First-principles data

Sn2O(C4O4)·H2O [C2/m] by r2SCAN+rVV10 (remark: without LO-TO splitting) → highest-frequency Γ mode without LO–TO splitting 3147 1/cm
In2 Mg1 Se4 [R-3m] by r2SCAN+rVV10 (remark: without LO-TO splitting) → highest-frequency Γ mode without LO–TO splitting 273 1/cm
MnAl2Sb2(PO4)6 [R-3] by r2SCAN+U (remark: without LO-TO splitting) → highest-frequency Γ mode without LO–TO splitting 1297 1/cm
CaHPO3·H2O [P2_1/c] by r2SCAN+rVV10 (remark: without LO-TO splitting) → highest-frequency Γ mode without LO–TO splitting 3448 1/cm
Ba2BiFeO5 [Cmc21] by r2SCAN+U (remark: has imaginary modes; without LO-TO splitting) → highest-frequency Γ mode without LO–TO splitting 649 1/cm
Yb2AlSi2 [P4/mbm] by r2SCAN meta-GGA (remark: without LO-TO splitting) → highest-frequency Γ mode without LO–TO splitting 405 1/cm
C12H24Cl2CuMn2N4O8 [P-1] by r2SCAN+rVV10 (remark: without LO-TO splitting) → highest-frequency Γ mode without LO–TO splitting 3423 1/cm
Ge1 Mn1 Ru2 [Fm-3m] by r2SCAN meta-GGA (remark: without LO-TO splitting) → highest-frequency Γ mode without LO–TO splitting 268 1/cm
N1 Y5 [R-3m] by r2SCAN meta-GGA (remark: without LO-TO splitting) → highest-frequency Γ mode without LO–TO splitting 367 1/cm
Cu3 O5 Sr2 [Immm] by r2SCAN meta-GGA (remark: has imaginary modes; without LO-TO splitting) → highest-frequency Γ mode without LO–TO splitting 572 1/cm
Ag3AuF6 [P21/c] by r2SCAN meta-GGA (remark: has imaginary modes; without LO-TO splitting) → highest-frequency Γ mode without LO–TO splitting 550 1/cm
Ba1 Mg2 O8 P2 [R-3] by r2SCAN meta-GGA (remark: without LO-TO splitting) → highest-frequency Γ mode without LO–TO splitting 1172 1/cm
margarosanite (Ca2PbSi3O9) by r2SCAN meta-GGA (remark: without LO-TO splitting) → highest-frequency Γ mode without LO–TO splitting 1037 1/cm
Ni5O6 [C2/m] by r2SCAN+U (remark: without LO-TO splitting) → highest-frequency Γ mode without LO–TO splitting 568 1/cm
KTlMn2Cl6 [C2/c] by r2SCAN+U+rVV10 (remark: has imaginary modes; without LO-TO splitting) → highest-frequency Γ mode without LO–TO splitting 319 1/cm
O7 Si2 Ti1 Y1 [C2] by r2SCAN+U (remark: without LO-TO splitting) → highest-frequency Γ mode without LO–TO splitting 1043 1/cm
Ca2 Fe1 Mg1 O12 Si4 [C2] by r2SCAN+U (remark: without LO-TO splitting) → highest-frequency Γ mode without LO–TO splitting 1063 1/cm
full-Heusler Fe2TaAl [Fm-3m] by r2SCAN meta-GGA (remark: without LO-TO splitting) → highest-frequency Γ mode without LO–TO splitting 349 1/cm
Bi1 In2 S4 [P4/nnc] by r2SCAN+rVV10 (remark: without LO-TO splitting) → highest-frequency Γ mode without LO–TO splitting 355 1/cm
Ge1 Mo1 O6 Sc1 [P4_2nm] by r2SCAN+U (remark: without LO-TO splitting) → highest-frequency Γ mode without LO–TO splitting 819 1/cm
Cu1 Hf1 In1 Te3 [Cmcm] by r2SCAN+rVV10 (remark: has imaginary modes; without LO-TO splitting) → highest-frequency Γ mode without LO–TO splitting 180 1/cm
Mg2 Ni1 O3 [Immm] by PBEsol+U (remark: without LO-TO splitting) → highest-frequency Γ mode without LO–TO splitting 502 1/cm
Cr2 O6 Sr3 [I4/mmm] by r2SCAN+U (remark: without LO-TO splitting) → highest-frequency Γ mode without LO–TO splitting 685 1/cm
MgNiSi2O6 [C2/c] by r2SCAN+U (remark: without LO-TO splitting) → highest-frequency Γ mode without LO–TO splitting 1052 1/cm